Compound  Symmetry  Case  Method  Result  experimental value
Ag7Pb  Fm-3m  -  PET-OMat-S (machine-learned potential)  aggregate compressional wave velocity VP 2.911 km/s; transverse sound velocity vt of the polycrystalline aggregate 1.075 km/s; ΘD (elastic) 135.7 K  -
hexagonal Ga2 La1  P6/mmm  -3.6% biaxial (11-20) strain at constant perpendicular cell length  PET-MAD-S 1.6 (machine-learned potential)  frequency of the lowest Γ-point optical mode (negative values denote imaginary frequencies) -46.44 cm-1  -
zinc blende Si0.5Ge0.5  -  ε_[001] = +1%, uniaxial  OFR2  theoretical band gap 0.60 eV  Si0.5Ge0.5 (alloy, amorphous): optical gap 1.45 eV (film, hydrogenated a-Si,Ge:H, about 50 at.% Ge, glow discharge, Tauc plot)
rhombohedral C1 Hf1 Si1 W1  R3m  -  SevenNet-l3i5 (machine-learned potential)  heat of formation -0.46 eV atom⁻¹  -